DFT results

DFT-r2SCAN predicts that potassium sulfate in Fddd has a net magnetic moment of 0.0 μB/atom.
DFT-r2SCAN predicts that Lu2PS in P4/mmm has a net magnetic moment of 0.0 μB/atom.
DFT-r2SCAN predicts that DyCuOSe in P4/nmm (remark: 4f moments left out) has a net magnetic moment of 0.0 μB/atom.
DFT-r2SCAN predicts that Sr2LaTe3 in I4/mmm has a net magnetic moment of 0.0 μB/atom.
DFT-r2SCAN predicts that tantalum monoxide in Pm-3m has a net magnetic moment of 0.0 μB/atom.
DFT-r2SCAN predicts that quartz-type germanium dioxide has a net magnetic moment of 0.0 μB/atom.
DFT-r2SCAN gives K4Ge2SiTe6 in P1 a net magnetic moment of 0.0 μB/atom.
r2SCANh predicts that K2CaZn2Te4 in C2/m has a net magnetic moment of 0.0 μB/atom.